DFT results

We ran DFT (PBE) on an isolated sheet of GeSnSe4 (remark: doubtful: the gap is so narrow that the bands may be inverted) and found that its effective mass of electrons is 0.37 m0.
We ran DFT-LDA on K3InCl6 (Fm-3m) (pressurized to 1.5 GPa) and found that its effective mass of electrons is 0.43 m0.
We ran DFT (PBEsol) on Hf3ZrS8 (P-42m) and found that its ΔEf is -1.38 eV per atom.
When ZrNbCN (P4/mmm) (uniaxially strained by -0.5% along [001]) is calculated with DFT (PBEsol), the lattice constant a is 3.207 Å, the length of lattice vector c is 4.454 Å, the volumetric mass density is 7.617 g/cm^3, the average nearest-neighbor distance ⟨dNN⟩ is 2.227 Å, the min. Nb–1NN distance is 2.227 Å and the longest Nb bond length in the first coordination shell is 2.268 Å.
When TaMo (P4/nmm) is calculated with DFT-LDA, the DOS near EF (about ±0.2 eV) is 0.599 states/eV per atom and the mean Fermi speed is 7.171 10⁵ m/s.
We ran DFT (PBEsol) on Co6Pd (P-3m1) (-0.75% biaxial strain parallel to (0001)) (remark: doubtful) and found that its DOS near EF (about ±0.4 eV) is 0.954 states/eV per atom and its spin polarisation near the Fermi level is -50.99 %.
We ran GW (G₀W₀@PBE) on CsPbI2Br (P4/mmm) and found that its computed bandgap energy is 1.98 eV.
When In6GaAs7 (R3m) (+1% biaxial (0001) strain at constant perpendicular cell length) is calculated with DFT (PBE), the average nearest-neighbor distance ⟨dNN⟩ is 2.655 Å, the min. In–1NN distance is 2.683 Å and the longest In bond length in the first coordination shell is 2.695 Å.